DFT results

1. ordered Rb$_{0.5}$K$_{1.5}$MoO$_{4}$ (space group P$\bar{3}$m1): r2SCAN V/N 19.9 Å³/atom
2. barium hexafluorotitanate (space group R$\bar{3}$m): GW (G0W0@r2SCAN) renormalisation factor Z at the valence-band maximum 0.77, spectral weight of the quasiparticle peak at the CBM 0.77
3. CaLaPd$_{2}$Al$_{4}$ (space group Amm2): r2SCAN modulus of rigidity 33.9 GPa, Young's modulus 87.5 GPa, Poisson's ratio σ 0.29, D$_{calc}$ 4.96 g/cc, inverse volume compressibility 65.2 GPa, universal anisotropy 1.1
4. Ba4Cr2TaS9 (space group P321): r2SCAN electron effective mass in the ab plane 7.5 m_0, c-axis electron effective mass 1.1 m_0